Computed values

Within transition-state theory on r2SCAN+rVV10, the reaction Ge-Se + NH3 → Ge-NH2 + H-Se of one molecule with one Ge-Se bond in GeSe with an amorphous structure (for one 2.5 Å Ge–Se bond chosen for its low-energy transition state, attacked Ge coordinated by 2 Se, leaving Se by 2 Ge, Ge–Se–Ge angle 93°) (remark: not checked against measurements; a learned potential made the glass; the attacked bond doesn't fully break; no tunnelling or back reaction) is found to have a log10 prefactor (s⁻¹, incl. ZPE term, 900 °C) of 13.9.